Calculated properties

DD-PBE0 on HSE06 geometries predicts that Rh on Ga's site in InGaZnO4 (P2/m) (Ga and Zn ordered in rows, charge -1, spin 1/2, about Cs symmetry, nucleus: Rh with 5 O at 2.07 to 2.25 Å, part of the defect and with the most spin) (remark: transition-metal guests' couplings missed their lab check; the orbital term is left out, and may be large) has an isotropic ¹⁰³Rh hyperfine coupling a of 8.85 MHz and an axial ¹⁰³Rh hyperfine coupling b (A∥ = a + 2b) of -22.0 MHz.

r²SCAN on HSE06 geometries predicts that a Rh substitutional on Ga in monoclinic Ga₂O₃ (charge +2, spin 1, on the Ga site with 6 O at a mean 2.00 Å, about Cs symmetry, nucleus: Rh with 6 O at 1.91 to 2.01 Å, part of the defect and with the most spin) (remark: transition-metal guests' couplings missed their lab check; the orbital term is left out, and may be large) has an isotropic ¹⁰³Rh hyperfine coupling a of 31.5 MHz and an axial ¹⁰³Rh hyperfine coupling b (A∥ = a + 2b) of -8.84 MHz.